PBE0-D3(BJ) gives gaseous SiH2(NHMe2) a distance from the central Si to the ligand H atom of 1.531 angstrom, a distance from the central Si to the ligand N atom of 2.006 angstrom, an IAO charge on the central Si of -0.01 e and a net atomic charge of the central silicon atom by Bader partitioning of 1.38 e.
scalar-relativistic PBE0 gives the Zn + Mo system (two neutral atoms in free space) (ΔE = E$_{pair}$ − ΣE_atom, lowest electronic state identified) (remark: not checked against measurements) an interaction energy at a separation of 2.2 Å of 0.668 eV, an interaction energy at a separation of 2.4 Å of -0.023 eV and an interaction energy at a separation of 2.6 Å of -0.288 eV.
transition-state theory on r²SCAN+rVV10 predicts that the reaction 2 C6H5S* → (C6H5S)2 at a full inhibitor layer of benzenethiol (bound by PhSH → C6H5S* + ½ H2; 5.4 per nm²) on bare Cu(111) surface (slab cell with a surface area of 1.48 nm²) (remark: this method missed its lab check on layers' densities and losses; from a constrained structure, not a true saddle; the loss may only thin the layer; with estimated vibrations) has a common logarithm of the net per-site reaction rate in s⁻¹ at 150 °C, competition from other reactions ignored of -10.6, a common logarithm of the net per-site reaction rate in s⁻¹ at 250 °C, competition from other reactions ignored of -6.0, a common logarithm of the net per-site reaction rate in s⁻¹ at 350 °C, competition from other reactions ignored of -2.8 and a common logarithm of the net per-site reaction rate in s⁻¹ at 450 °C, competition from other reactions ignored of -0.6.
rev-vdW-DF2 + harmonic transition-state theory gives outward diffusion of S at the Rh(111) surface (1.8 S atoms/nm², from its most stable site 2.15 to 4.3 Å deep to that up to 2.15 Å deep) (remark: not checked against measurements; rough, as the saddle is mainly a motion of other atoms; the saddle leads to a state with a displaced host atom) a log₁₀(k/s⁻¹) at 200 °C of 4.5, a log₁₀(k/s⁻¹) at 300 °C of 6.1 and a log₁₀(k/s⁻¹) at 400 °C of 7.1.
PBEsol on r²SCAN geometries predicts that an extra Zn atom in organosilicate glass (SiCOH) with CH2 as a quarter of its bridges (charge +1, Fermi level at mid-gap, mean over cells' lowest sites) (remark: not checked against measurements; the glass is a bond-switching model) has a solution energy relative to bulk Zn of 2.89 eV and an incorporation energy relative to an isolated Zn atom of 1.31 eV.
HSE06 on r²SCAN geometries gives GaAs (F-43m) with Ge on 6.25% of the As sites (1.4×10²¹ cm⁻³) (periodic array of neutral dopants, at the undoped r2SCAN lattice, no spin-orbit coupling) (remark: this method missed its lab check) a doping-induced increase in optical bandgap of 0.545 eV, a hole effective mass from the plasma frequency of 0.411 mₑ and a bare plasma energy of 2.15 eV.
RPBE on r²SCAN geometries predicts that Ti_W in a-W$_2$N (unweighted average over sites) (remark: not checked against measurements; a learned potential made the glass) has a ΔE$_{sub}$, reference: bulk Ti, bulk W of -1.02 eV.
ωB97M-V//ωB97X-D3(BJ) predicts that the gas-phase ion-pair dissociation e⁻ + C$_2$H$_5$Cl → CH$_2$ClCH$_2$⁺ (rearranged) + H⁻ + e⁻ (parent molecule: chloroethane) (remark: not checked against measurements) has a thermodynamic energy threshold E$_{thr}$ at 0 K of 11.09 eV.
r²SCAN+rVV10 predicts that the etch step *Zr + *OH + HF(g) → *Zr-F + H2O(g) (HF turning OH into H2O) on monoclinic ZrO$_2$($\bar{1}$11), hydroxylated, with 4.5 bridging OH groups per square nanometre (A = 1.33 nm² per surface cell) has a bond distance of the new Zr–F bond in the final state of 1.98 angstrom.
r²SCAN+rVV10 gives Ca-doped polar orthorhombic Hf$_{0.5}$Zr$_{0.5}$O$_2$ (Pca2₁) with Ca on 3.12% of cation sites and charge-compensating vacancies on 1.56% of O sites ((111) film, in-plane biaxial strain +3%, a single quasi-random Zr$_{16}$Hf$_{15}$CaO$_{63}$ configuration) an effective coordination of O atoms of 3.3 and a mean bond length of oxygen atoms of 2.149 angstrom.
rev-vdW-DF2 gives the reaction Mo(CH2CHCH2)(CO)* → Mo(CO)* + CH2CHCH2* on Mo(110) a Mo-C bond length in the transition state (breaking bond) of 2.90 angstrom, a magnitude of the imaginary frequency at the transition state in the rigid-slab approximation of 111 cm⁻¹, a Bader charge on the adsorbate in the transition state (net) of -1.82 e and a zero-point energy correction to the forward activation energy of -0.04 eV.
rev-vdW-DF2 predicts that the Sn adatom defect in free-standing monolayer WSe$_2$ (2H phase) has an equilibrium charge state at midgap of 0.00 e.
transition-state theory on rev-vdW-DF2//r²SCAN+rVV10 (no better than guessing on published processes) predicts that the initial uptake of tricarbonyl(trimethylenemethane)ruthenium after the inhibitor benzaldehyde (100 Pa; a full layer wherever it stays) on bare Ru(0001) as against amorphous SiO$_2$ with 4.1 × 10¹⁴ OH/cm² (under 10 Pa of precursor) (remark: this method missed its lab check on sticking probabilities; first steps on ideal surfaces, not a film's selectivity; one patch of a glass that a learned potential made; the reference surface relaxed to a lower form; the slab has a lower form; this approach missed its lab check on selectivity; uptake on Ru(0001) may be too high) has a log10 uptake rate on Ru(0001) minus log10 uptake rate on SiO$_2$ at 150 °C of -10.4.
HSE06 ΔSCF on r²SCAN+rVV10 geometries gives an O atom (in C7H7O; bonded to C, and to Si of the surface) of reacted benzaldehyde (turned into C7H7O (with H from the slab, on Si)) on Si(100)-(2×1):H with H–Si–Si–H dimers (surface concentration Γ = 0.85 nm⁻²) (remark: not checked against measurements; other products may be lower) a core-level O 1s binding-energy shift (relative to O bonded to C in gaseous benzaldehyde) of -1.16 eV.
r²SCAN-D4//ωB97X-D3(BJ) gives the gas-phase abstraction Ni(tmeda)Cl2 + H → Ni(CH3N(CH2)CH2CH2N(CH3)CH3)Cl2 + H2 (tmeda: tetramethylethylenediamine) (remark: the same calculation in ωB97M-V missed its lab check on activation energies; spin-contaminated) an enthalpy barrier at 298 K with respect to the free reactants on the doublet potential energy surface of -13.7 kJ mol⁻¹.
RPBE//rev-vdW-DF2 predicts that the reaction CO* → C* + O* on Si-terminated tetragonal WSi2(112) (remark: the surface itself rearranges) has an E$_a$ from the adsorbed reactant of 1.13 eV and an apparent activation energy relative to the gas-phase reactant of 0.73 eV.